1. gaseous GaCl2(dmp), name: dichloro(3-dimethylaminopropyl)gallium: G0W0@ωB97X-D3(BJ)//ωB97X-D3(BJ) (remark: not checked against measurements) BE of occupied level 14 (levels counted from the highest, degeneracies grouped) 16.6 eV, BE of occupied level 15 (levels counted from the highest, degeneracies grouped) 17.6 eV, BE of occupied level 16 (levels counted from the highest, degeneracies grouped) 19.6 eV, BE of occupied level 17 (levels counted from the highest, degeneracies grouped) 21.2 eV, BE of occupied level 18 (levels counted from the highest, degeneracies grouped) 22.8 eV, BE of occupied level 19 (levels counted from the highest, degeneracies grouped) 23.7 eV
2. gaseous ZnMe(hfac), name: (hexafluoroacetylacetonato)(methyl)zinc: G0W0@ωB97X-D3(BJ)//ωB97X-D3(BJ) (remark: not checked against measurements) BE of occupied level 14 (levels counted from the highest, degeneracies grouped) 17.2 eV, BE of occupied level 15 (levels counted from the highest, degeneracies grouped) 17.2 eV, BE of occupied level 16 (levels counted from the highest, degeneracies grouped) 17.3 eV, BE of occupied level 17 (levels counted from the highest, degeneracies grouped) 17.3 eV, BE of occupied level 18 (levels counted from the highest, degeneracies grouped) 17.3 eV, BE of occupied level 19 (levels counted from the highest, degeneracies grouped) 18.3 eV